DFT results

- tantalum ruthenium germanide (Ta<sub>3</sub>Ru<sub>4</sub>Ge) in Pmmm: r2SCAN meta-GGA states at the Fermi level 0.66 per eV per atom
- Sr<sub>2</sub>Au<sub>4</sub>In<sub>3</sub> intermetallic in Cmce: r2SCAN meta-GGA states at the Fermi level 0.36 per eV per atom
- V<sub>2</sub>Ni<sub>3</sub>Rh<sub>3</sub> intermetallic in Pmmm: r2SCAN meta-GGA states at the Fermi level 0.73 per eV per atom
- Cu<sub>7</sub>Al intermetallic in Fm-3m: r2SCAN meta-GGA states at the Fermi level 0.25 per eV per atom
- UCu<sub>5</sub> intermetallic in F-43m: r2SCAN meta-GGA states at the Fermi level 0.63 per eV per atom
- CaInBi intermetallic in Cmcm: r²SCAN+rVV10 states at the Fermi level 0.061 per eV per atom
- La<sub>5</sub>Ir<sub>2</sub>Ag intermetallic in I4/mcm: r2SCAN meta-GGA states at the Fermi level 1.03 per eV per atom
- Sr2AgSn5 in I4mm: r2SCAN meta-GGA states at the Fermi level 0.49 per eV per atom
- PdAg8Au3 in P2/m: r2SCAN meta-GGA states at the Fermi level 0.25 per eV per atom
- nickel beryllium silicide (Ni<sub>2</sub>BeSi<sub>2</sub>) in P-3m1: r2SCAN meta-GGA states at the Fermi level 0.21 per eV per atom
- Sr<sub>4</sub>RhAg<sub>3</sub> intermetallic in Pmm2: r2SCAN meta-GGA states at the Fermi level 0.54 per eV per atom
- titanium gallium silicide (Ti<sub>2</sub>GaSi) in Amm2: r2SCAN meta-GGA states at the Fermi level 0.51 per eV per atom
- Mg2InGa6 in Immm: r2SCAN meta-GGA states at the Fermi level 0.31 per eV per atom
- palladium tin selenide (Pd<sub>7</sub>SnSe<sub>2</sub>) in I4/mmm: r2SCAN meta-GGA states at the Fermi level 0.60 per eV per atom
- Ca<sub>4</sub>GeSb in P4/mmm: r2SCAN meta-GGA states at the Fermi level 0.45 per eV per atom
- Ta<sub>5</sub>Ru<sub>6</sub>Al intermetallic in Immm: r2SCAN meta-GGA states at the Fermi level 0.64 per eV per atom